r2SCAN meta-GGA gives an In atom (bonded to 6 O; 3.61 Å from the defect) at an O vacancy holding one H (charge +1; as H on metal; the missing O was bonded to 2 In and 1 Ga; nearest metals Ga at 1.9 Å, In at 2.0 Å, In at 2.4 Å, Ga at 3.3 Å and Zn at 3.4 Å) in a-InGaZnO4 cooled at a rate of 3 × 10¹² K/s (remark: not checked against measurements; a learned potential made the glass; without the cell's charged background, about 0.2 eV higher per unit of positive charge; with the core hole its sign may differ) an initial-state indium 1s core-electron binding energy minus its mean value in the film without defects of -0.04 eV and a defect-induced initial-state shift in the In 1s binding energy of the same atom of 0.08 eV.
transition-state theory on r2SCAN+rVV10 gives the etch step (*O)2SiF2 + Cl2(g) → (*O)SiClF2 + *OCl (Cl2 breaking the Si-O back bond; once the site has reacted with 1 HF) on a-SiO2 with a free-OH surface coverage of 1.4 groups/nm² (reacting Si: initial d(Si-F) = 1.58, 1.58 Å, d(Si-O) = 1.59, 1.60 Å, 1.59 Å bond broken, 1.45 nm² supercell) (remark: this method missed its lab check on barriers; a lower path may exist; one patch of a glass that a learned potential made; one site of one small amorphous model; the surface is metastable, as it has a lower form) a log10 of the reaction rate per free site in s⁻¹ from the gas phase at 1 Torr and 25 °C of -42.5, a log10 of the reaction rate per free site in s⁻¹ from the gas phase at 1 Torr and 250 °C of -23.4, a log10 of the reaction rate per free site in s⁻¹ from the gas phase at 1 Torr and 600 °C of -13.1, a decadic logarithm of the barrier-crossing rate constant in s⁻¹ from the adsorbed state at 25 °C of -38.5, a decadic logarithm of the barrier-crossing rate constant in s⁻¹ from the adsorbed state at 250 °C of -17.0 and a decadic logarithm of the barrier-crossing rate constant in s⁻¹ from the adsorbed state at 600 °C of -5.6.
GGA-PBEsol predicts that wurtzite Al0.75Sc0.25N with Zr on 6.25% of the cation sites and compensating vacancies on 2.08% of the cation sites ((0001) film at -3% biaxial strain, one quasi-random Al32Sc12Zr3N48 cell) (remark: not checked against measurements) has a static dielectric constant perpendicular to c at fixed strain of 10.04 and a c-axis static dielectric constant, strain-clamped of 14.03.
DFT-LDA gives polar orthorhombic (Pca21) ZrO2 with Lu on 6.25% of the cation sites and Nb on 6.25% of the cation sites (stress-free, one quasi-random Zr28Lu2Nb2O64 cell, uniform polarization reversal with oxygen crossing the cation planes, through Pbcm) (remark: the same calculation in r2SCAN+rVV10 missed its lab check; real films switch at far lower fields) an E_c (intrinsic, max. path slope, forward) of 14.5 MV/cm and a theoretical intrinsic coercivity from the steepest slope of the polarization-reversal path, backward of 14.7 MV/cm.
r2SCAN meta-GGA gives B at an interstitial site (B_i) in monoclinic HfO2 (defect charge of +1) (remark: such values missed their lab check, which had only other elements; the frozen core may make Hf's shifts 10 to 20% too large) an initial-state Hf 4f BE shift vs. pristine bulk (one atom, 2.4 Å from defect center) of -0.30 eV, an initial-state Hf 4f BE shift vs. pristine bulk (one atom, 2.6 Å from defect center) of 0.46 eV, an initial-state Hf 4f BE shift vs. pristine bulk (one atom, 2.7 Å from defect center) of 0.43 eV, an initial-state Hf 4f BE shift vs. pristine bulk (one atom, 2.9 Å from defect center) of 0.38 eV, an initial-state Hf 4f ΔBE referenced to the defect-free host (1 atom, distance to defect center 3.1 Å, algebraic minimum over 2 nonequivalent sites at that distance) of 0.19 eV and a Hf 4f BE shift vs. defect-free bulk in the initial-state approximation (single atom 3.1 Å from the defect centre, higher-valued of 2 environments at this distance) of 0.48 eV.
harmonic transition-state theory on RPBE//rev-vdW-DF2 gives the reaction Mo(Cp)* + H* → Mo* + CpH* on Si-terminated tetragonal MoSi2(112) (remark: the saddle is only one stage's, and another may be higher; a much lower path may exist; DFT didn't follow the whole path) a log10 of the site-normalized forward rate constant in s⁻¹ at unit coverages, 200 °C of -18.5, a log10 of the site-normalized forward rate constant in s⁻¹ at unit coverages, 300 °C of -13.0, a log10 of the site-normalized forward rate constant in s⁻¹ at unit coverages, 400 °C of -9.2 and a lg(k_rev/s⁻¹) at 300 °C, site-normalised, unit coverages of 6.6.
transition-state theory on r2SCAN+rVV10 predicts that the reaction [C2H5O]* + Ru(tmm)(CO)3 → [C2H5O]Ru(tmm)(CO)2* + CO (Ru(tmm)(CO)3 = tricarbonyl(trimethylenemethane)ruthenium) at a full inhibitor layer of ethanol (bound by EtOH + OH* → C2H5O* + H2O; 4.1 per nm²) on amorphous TiO2 surface with an OH density of 4.1 nm⁻² (A = 1.46 nm², P = 10 Pa) (remark: not checked against measurements; an unconfirmed saddle; one patch of a glass that a learned potential made; with estimated vibrations) has an Arrhenius activation energy referenced to the adsorbed state at 250 °C of 1.69 eV, a log10 of the forward prefactor in s⁻¹ at 250 °C, with the adsorbed state as the initial state of 12.7, a log10 of the rate constant from the adsorbed state in s⁻¹ at 250 °C of -3.5, a log10(k_rev/s⁻¹) at 250 °C of 9.6 and a log10 of the reactive sticking probability at 250 °C of -15.4.
r2SCAN on r2SCAN+rVV10 geometries predicts that a surface Al atom (bonded to 3 O, and to O of the adsorbate; 0.3 Å above the adsorbate-free surface's top heavy atom) beside intact adsorbed MeOH on bare α-Al2O3(0001) (coverage 0.73 per nm²) has a net Bader charge of the aluminum atom in the ground state of 2.48 e and an Al Bader charge (core-hole state, incl. hole charge) of 2.97 e.